DFT results

| compound | symmetry | system | functional | remark | result | measured |
|---|---|---|---|---|---|---|
| hexavanadium tridecaoxide (V₆O₁₃) | #12 | - | r²SCAN+U | - | energy of formation -2.40 eV/atom | formation enthalpy = -4455 kJ/mol |
| PdNiSi₂(110) slab | #26 | - | r²SCAN | - | adsorption energy of whole H2O in r2SCAN -0.49 eV | - |
| anhydrite (CaSO4) | Cmcm | - | G0W0@r²SCAN | - | computed least direct gap by G0W0 with spin-orbit coupling 10.33 eV; computed excess of the least direct gap over the band gap by G0W0 with spin-orbit coupling 0.54 eV | - |
| Fe3Co | P4/mmm | - | RPBE | on (100) | double layer's capacitance in RPBE 24.4 μF/cm²; potential of zero charge in RPBE -0.22 V | - |
| trirutile cobalt antimonate | - | - | r²SCAN | - | elongation of the equilibrium shape 1.18; flatness of the equilibrium shape 1; share of the equilibrium shape on its main form of face 54 %; mean surface energy of the equilibrium shape 1.35 J/m²; formation energy of a 5 nm particle -1.394 eV per atom; sphericity of the equilibrium shape 0.94 | - |
| Mg3Zn3Ga8 | Immm | (101) surface | r²SCAN | - | surface energy 0.73 J/m2 | - |
| AgZn2GaS4 | I-42m | - | r²SCAN+rVV10 | - | density 4.48 g/cm³; energy above competing phases 9 meV/atom; cohesive energy 3.52 eV/atom | - |
| LuTa3O9 | P21/m | interstitial Ag | the study of a defect (r²SCAN, against HSE06's band edges) | - | defect's formation energy in mid-gap, under the growth that favours it 1.01 eV; interstitial's formation energy in mid-gap, from its element 1.01 eV | - |
| Ba2Zn3F10 | C2/m | (40-1) surface | r²SCAN | - | surface energy 0.63 J/m2 | - |
| Ni₃Zr₂Si(112̄3) slab | #194 | nonmagnetic calculation | r²SCAN | - | surface energy 2.17 J/m2 | - |
| Nb₂K₃S₁₁ | #15 | - | r²SCAN+rVV10 | - | energy of the cheapest swap of two unlike atoms 3.55 eV | - |
| Sn₁₅FeBi₁₆O₅₆ | #2 | - | r²SCAN | - | computed band gap 0.85 eV | - |
| K₃Se₅ | #1 | - | r²SCAN+rVV10 | - | energy of formation -0.84 eV/atom | - |
| Mo₄Ti₃PtCu₂₄Se₃₂ | #8 | - | r²SCAN | - | energy of formation -0.46 eV/atom | - |
| Ga₂SbAs | #122 | - | r²SCAN | - | electronic permittivity by r2SCAN 13.79 | - |
| Ni3PdSi4 | P21/m | (012) surface | r²SCAN | on (012), next to Si | energy of H2O's fragments side by side in r2SCAN -2.06 eV | - |